Computed values

Q: What does DFT-LDA give for AgMo3 [#71]?
A: The energy of formation is 0.42 eV/atom.

Q: What does r²SCAN give for NdScSi [I4/mmm]?
A: The energy of formation is -0.57 eV/atom.

Q: What does SevenNet-0 (machine-learned potential) give for Mo2VTa [#12]?
A: The energy of formation is -0.08 eV/atom.

Task: estimate the SCAN result for RhPS [#198] (remark: doubtful: it includes the strain energy of another functional's geometry).
Answer: energy of formation -0.87 eV/atom

Q: What does HSE give for SnNiZr4 [#97] (remark: doubtful: it includes the strain energy of another functional's geometry)?
A: The energy of formation is -0.32 eV/atom.

Q: What does WC give for Ba3GeS5 [P-43m] (remark: doubtful: it includes the strain energy of another functional's geometry)?
A: The energy of formation is -1.56 eV/atom.

Q: What does HSE give for TaMo2N [Cmmm]?
A: The energy of formation is -0.26 eV/atom.

Task: estimate the GGA-PBEsol result for Na2SnZrSe2S2 [P2/m].
Answer: energy of formation -1.14 eV/atom